DFT results

HfZrO₄ in No. 88; DFT (r2SCAN) (remark: doubtful: it includes the strain energy of another functional's geometry); relative energy E_rel (reference: Pc structure): 20.25 meV/atom
HfTiO₄ in No. 14; SevenNet-l3i5 (machine-learned potential); relative energy E_rel (reference: Pc structure): 14.72 meV/atom